DFT results

When an O atom (bonded to 2 Si at 1.63 to 1.65 Å with an angle of 124°; 2.6 Å from the defect's centre; 5.9 Å into the amorphous SiO2 from the interface) at an O vacancy (charge 0; 3.4 Å into the amorphous SiO2 from the interface) in a stack of SiO2 on Si(110) is calculated with PBEsol ΔSCF on HSE06 geometries (remark: atoms' shifts narrowly missed their lab check; one small model of the interface), the O 1s core-level shift (CLS) referenced to the same atom in the defect-free cell is -0.32 eV, the contribution of initial-state effects to the oxygen 1s XPS shift compared with the same atom without the defect is -0.03 eV and the ΔE_B^final(O 1s), screening term only, vs. the same atom without the defect is -0.29 eV.
We ran r2SCAN ΔSCF on HSE06 geometries on an O atom (bonded to 3 Al at 1.73 to 1.86 Å; 2.4 Å from the defect's centre; 2.7 Å into the amorphous Al2O3 from the interface) at an O vacancy (charge 0; 4.4 Å into the amorphous Al2O3 from the interface) in a stack of amorphous Al2O3 on β-Ga2O3(-201) (remark: atoms' shifts narrowly missed their lab check; one small model of the interface; the glass has partly ordered) and found that its O 1s core-level shift (CLS) referenced to the same atom in the defect-free cell is -0.26 eV.
We ran HSE06 ΔSCF on an O atom (bonded to 1 In at 2.02 Å and 2 Hf at 2.05 to 2.17 Å; 2.3 Å from the defect's centre; 0.3 Å into the amorphous In3GaZn2O8 from the interface) at an O vacancy (charge +2; 0.7 Å into the amorphous In3GaZn2O8 from the interface) in a stack of bilayer of a-HfO2 on top of a-In3GaZn2O8 (remark: atoms' shifts narrowly missed their lab check; one small model of the interface) and found that its O 1s core-level shift (CLS) referenced to the same atom in the defect-free cell is 0.78 eV.
We ran HSE06 ΔSCF on r2SCAN geometries on the Zn_Ga–O_As pair in GaAs (gallium arsenide) (charge 0, atom: O with 3 Ga at 2.02 Å, part of the defect) (remark: such values missed their lab check; one k-point can split like atoms by about 0.3 eV) and found that its O 1s XPS chemical shift vs. O on the As site (q = +1) is -0.18 eV.